{"formula": "amorphous Si3N4 with 4.3 NH2 and 4.3 NH per nm²", "case": "etch step (*N)SiF3 + HF(g) → *NH + SiF4(g) (HF breaking the last Si-N back bond, with a neighbouring group of the surface as the proton's relay; once the site has reacted with 2 HF; the site also has a dative bond to *NH2), at the Si that starts bonded to F at 1.61, F at 1.61, F at 1.63, N at 1.73 and N at 2.15 Å, whose 1.73 Å bond breaks, 1.16 nm² cell", "xc": "r2SCAN+rVV10", "remark": "its edge-sharing tetrahedra may be unusually reactive; one patch of a glass that a learned potential made; one site of one small amorphous model; the surface is metastable, as it has a lower form", "E_HOMO of the reacted slab (E_vac = 0, any gas product removed) [eV]": -4.64, "E_LUMO − E_vac of the slab (after the step, any gaseous product desorbed) [eV]": -0.78, "outward surface dipole change per cell from before to after the step, with any gas-phase product removed [e Å]": 0.18}